DFT results

Calculations on Ru-doped Cu(111) (one substitutional dopant, site 4.1 Å below the surface) with RPBE on rescaled rev-vdW-DF2 geometries (remark: the same calculation in rev-vdW-DF2 missed its lab check on pure metals) yield an energy to replace one copper atom with ruthenium using the elemental solids as reservoirs of 0.92 eV.
With rev-vdW-DF2, we obtain for Ta in place of one Pt atom 2.3 Å below the Pt(111) surface (remark: this method missed its lab check on pure metals) an energy to replace one platinum atom with tantalum using the elemental solids as reservoirs of -3.93 eV and an impurity segregation energy, E(this site) − E(same site type 4.6 Å deep) of -0.31 eV.